{"formula": "ordered Sr0.5Ca0.5S", "sg": "R-3m, no. 166", "case": "+2% biaxial strain in the (10-10) plane", "xc": "SCAN+rVV10", "volume per atom [Å³/atom]": 25.8}
{"formula": "TiAl", "sg": "Pm-3m", "case": "on the lattice of FeAl", "xc": "r2SCAN+SOC", "DOS near E_F (about ±0.2 eV) [states/eV per atom]": 0.615}
{"formula": "CuTa3W2", "sg": "P4/mmm, no. 123", "xc": "r2SCAN+rVV10", "DOS near E_F (about ±0.2 eV) [states/eV per atom]": 0.913}
{"formula": "ordered Ga0.4Al0.6As", "sg": "Cm, no. 8", "xc": "HSE06 hybrid DFT", "calculated E_g [eV]": 2.07}